Formula & Case & Theory & Remark & Arrhenius activation energy at 250 °C, relative to the adsorbed state [eV] & log10[k(250 °C)/s⁻¹] for the adsorbed precursor state reacting & log10(k$_{rev}$/s⁻¹) at 250 °C & log10(forward TOF / s⁻¹) at 250 °C, without the back reaction \\
\hline
amorphous SiO$_{2}$ dried to 1.4 free OH per nm², with strained Si atoms exposed & reaction BuSH → SBu* + H* (by S-H scission, opening one of the surface's Si-O bonds; BuSH = butanethiol), 1.45 nm² supercell, gas pressure 10 Pa & transition-state theory on HSE06-D3(BJ)//r²SCAN+rVV10 & r2SCAN+rVV10 missed its lab check on sticking probabilities; one patch of a glass that a learned potential made; the slab has a lower form & 0.44 & 8.7 & 0.7 & 4.4 \\
β-phase Si$_{3}$N$_{4}$(0001) covered by 6.0 OH and 6.0 NH per nm² & reaction O-H* + Ru(tmm)(CO)3 → O-Ru(CO)3(tmm·H)* (Ru(tmm)(CO)3 = tricarbonyl(trimethylenemethane)ruthenium), 1.50 nm² supercell, gas pressure 10 Pa & transition-state theory on ωB97M-V//r²SCAN+rVV10 & r2SCAN+rVV10 missed its lab check on sticking probabilities; a lower path may exist; the slab has a lower form & 1.43 & -1.1 & 0.2 & -8.5 \\